formula  case  theory  remark  Si 2p3/2 core-level binding energy (CLBE, from the surface's pre-adsorption vacuum level, aligned to one measured peak) [eV]  silicon 2p3/2 core-electron binding energy shift (ΔCEBE) from the same level in the substrate [eV]  Si 2p3/2 core-level shift excluding final-state screening, relative to the same line of the substrate [eV]  final-state (screening) contribution to the Si 2p3/2 binding energy shift from the substrate line [eV]
bare β-Si3N4(0001)  surface Si atom (bonded to 3 N, and to N of the adsorbate; 0.3 Å below the adsorbate-free surface's top heavy atom; one of 3 alike) beside intact adsorbed W(NtBu)2(NMe2)2, coverage 0.67 per nm²  r2SCAN ΔSCF on r2SCAN+rVV10 geometries  its lab check passed, but had no case like this; the surface is metastable, as it has a lower form; partly dissociated, with a bond stretched by over 18%  106.95  0.14  0.24  -0.10